Computed values

We ran RPBE on r2SCAN geometries on one impact of a neutral 25 eV H atom on one-layer-thick 2D WSe2 (incident along the normal, aimed at a point 0.1 Å from the highest W atom, on a line that passes 1.84 Å from Se at the top and 1.87 Å from Se at the top, slab at 0 K, at the moment of the greatest force on the projectile) (remark: not checked against measurements; one trajectory, not a mean) and found that its P.E. w.r.t. the resting slab and a non-interacting projectile is 25.13 eV. When one impact of a neutral 50 eV Ar atom on GaN(0001) with 75% of a monolayer of Cl, counted per top Ga atom (incident along the normal, on a line that passes 1.65 Å from Cl 1.8 Å above the top and 1.91 Å from Cl 1.8 Å above the top, slab at 0 K, at the moment of the greatest force on the projectile) is calculated with r2SCAN+rVV10 on r2SCAN geometries (remark: not checked against measurements; one trajectory, not a mean), the P.E. w.r.t. the resting slab and a non-interacting projectile is 24.90 eV. When one impact of a neutral 75 eV Ar atom on fluorinated (-111) surface of monoclinic HfO2 with 18.3 fluorine atoms per square nanometer (incident along the normal, aimed at a point 0.1 Å from the middle of the widest gap between the top atoms, on a line that passes 1.73 Å from F 1.0 Å above the top and 1.85 Å from F 0.3 Å above the top, slab at 0 K, at the moment of the greatest force on the projectile) is calculated with HSE06 on r2SCAN geometries (remark: not checked against measurements; one trajectory, not a mean), the P.E. w.r.t. the resting slab and a non-interacting projectile is 54.27 eV. We ran DFT-r2SCAN on one impact of a neutral 50 eV Ar atom on reconstructed bare β-Si3N4(0001) (incident at 75° from the normal, on a line that passes 0.98 Å from N at the top and 1.38 Å from Si 0.6 Å below the top, slab at 0 K, at the moment of the greatest force on the projectile) (remark: not checked against measurements; one trajectory, not a mean) and found that its P.E. w.r.t. the resting slab and a non-interacting projectile is 8.75 eV. When one impact of a neutral 50 eV Ar atom on isolated h-BN monolayer (incident along the normal, aimed at a point 0.1 Å from the highest B atom, on a line that passes 0.10 Å from B at the top and 1.38 Å from N at the top, slab at 0 K, at the moment of the greatest force on the projectile) is calculated with PBEsol on r2SCAN geometries (remark: not checked against measurements; one trajectory, not a mean), the P.E. w.r.t. the resting slab and a non-interacting projectile is 20.73 eV. We ran DFT-r2SCAN on one impact of a neutral 15 eV Ar atom on adsorbate-free Si0.5Ge0.5(100) with p(2×2) dimer buckling (incident along the normal, aimed at a point 0.1 Å from the highest atom, which is Ge, on a line that passes 0.09 Å from Ge at the top and 1.84 Å from Ge 1.7 Å below the top, slab at 0 K, at the moment of the greatest force on the projectile) (remark: not checked against measurements; one trajectory, not a mean) and found that its P.E. w.r.t. the resting slab and a non-interacting projectile is 9.41 eV. When one impact of a neutral 15 eV Ar atom on one-layer-thick 2D WS2 (normal incidence, aimed 0.1 Å from the highest atom (S), path passing 0.10 Å from S at the top and 1.73 Å from W 1.6 Å below the top, slab at 0 K, at peak force on the projectile) is calculated with DFT-r2SCAN (remark: not checked against measurements; one trajectory, not a mean), the P.E. w.r.t. the resting slab and a non-interacting projectile is 7.77 eV. When one impact of a neutral 25 eV Ar atom on (0001) face of α-quartz SiO2 bearing 9.7 geminal Si–OH per nm², after 5.6 HF per nm² were added (incident along the normal, aimed at a point 0.1 Å from the highest Si atom, on a line that passes 0.63 Å from O 3.1 Å above the top and 0.63 Å from H 2.6 Å above the top, slab at 0 K, at the moment of the greatest force on the projectile) is calculated with PBEsol on r2SCAN geometries (remark: not checked against measurements; one trajectory, not a mean), the P.E. w.r.t. the resting slab and a non-interacting projectile is 6.58 eV. When one impact of a neutral 50 eV Ar atom on H-saturated Si(111) (one H per top Si) after 5.2 nm⁻² of exchange, Cl replacing H (normal incidence, aimed 0.1 Å from the highest Si atom, on a line passing 0.10 Å from an H 1.5 Å above the top and 0.10 Å from an Si at the top, slab at 0 K, at the moment of greatest force on the projectile) is calculated with PBEsol on r2SCAN geometries (remark: not checked against measurements; one trajectory, not a mean), the P.E. w.r.t. the resting slab and a non-interacting projectile is 12.08 eV. We ran r2SCAN+rVV10 on r2SCAN geometries on one impact of a neutral 5 eV H atom on bare amorphous InGaZnO4 (incident along the normal, aimed at a point 0.1 Å from the highest In atom, on a line that passes 1.69 Å from O at the top and 0.10 Å from In 1.2 Å below the top, slab at 0 K, at the moment of the greatest force on the projectile) (remark: not checked against measurements; one trajectory, not a mean; a learned potential made the glass) and found that its P.E. w.r.t. the resting slab and a non-interacting projectile is 4.89 eV. We ran PBEsol on r2SCAN geometries on one impact of a neutral 25 eV Ar atom on clean (100) surface of aluminum (normal impact on a slab at 0 K, aimed 0.1 Å away from the topmost Al, with a top Al atom 0.10 Å off the incident axis and another Al, 2.1 Å deep, 1.90 Å off it, taken when the force acting on the projectile is strongest) (remark: not checked against measurements; one trajectory, not a mean) and found that its P.E. w.r.t. the resting slab and a non-interacting projectile is 10.72 eV. When one impact of a neutral 25 eV F atom on isolated graphene monolayer (incident along the normal, aimed at a point 0.1 Å from the highest C atom, on a line that passes 0.10 Å from C at the top and 1.36 Å from C at the top, slab at 0 K, at the moment of the greatest force on the projectile) is calculated with DFT-r2SCAN (remark: not checked against measurements; one trajectory, not a mean), the P.E. w.r.t. the resting slab and a non-interacting projectile is 14.19 eV. We ran DFT-r2SCAN on one impact of a neutral 75 eV Ar atom on bare Mo(110) (incident along the normal, on a line that passes 0.87 Å from Mo at the top and 0.84 Å from Mo 2.1 Å below the top, slab at 0 K, at the moment of the greatest force on the projectile) (remark: not checked against measurements; one trajectory, not a mean) and found that its P.E. w.r.t. the resting slab and a non-interacting projectile is 33.66 eV. When one impact of a neutral 50 eV Ar atom on F-bearing amorphous Al2O3, rearranged (0° incidence, aimed 0.1 Å from the midpoint of the widest opening between the uppermost atoms, line of flight 0.39 Å from an Al atom lying 1.4 Å beneath the top and 1.55 Å from an O atom lying 0.9 Å beneath the top, T_slab = 0 K, at the force maximum on the projectile) is calculated with r2SCAN+rVV10 on r2SCAN geometries (remark: not checked against measurements; one trajectory, not a mean; a learned potential made the glass), the P.E. w.r.t. the resting slab and a non-interacting projectile is 25.20 eV. When one impact of a neutral 50 eV Ar atom on clean (110) surface of tungsten (snapshot at maximum force on the projectile, 55° off normal, 0 K slab, initial line of flight 1.26 and 1.01 Å from two outermost-layer W atoms) is calculated with r2SCAN+rVV10 on r2SCAN geometries (remark: not checked against measurements; one trajectory, not a mean), the P.E. w.r.t. the resting slab and a non-interacting projectile is 17.20 eV. We ran DFT-r2SCAN on one impact of a neutral 25 eV Ar atom on 4H-SiC(0001) with each top-layer Si atom saturated by one H (normal incidence, aimed 0.1 Å from the highest Si atom, on a line passing 0.10 Å from an H 1.5 Å above the top and 0.10 Å from an Si at the top, slab at 0 K, at the moment of greatest force on the projectile) (remark: not checked against measurements; one trajectory, not a mean) and found that its P.E. w.r.t. the resting slab and a non-interacting projectile is 8.08 eV. We ran RPBE on r2SCAN geometries on one impact of a neutral 5 eV H atom on pristine TiN(100) (normal incidence, impact line 1.08 Å from a top N atom and 1.12 Å from a Ti atom 0.2 Å below the top, slab at 0 K, at peak force on the projectile) (remark: not checked against measurements; one trajectory, not a mean; leaves out the loss to the electrons, which may be larger) and found that its P.E. w.r.t. the resting slab and a non-interacting projectile is 4.11 eV.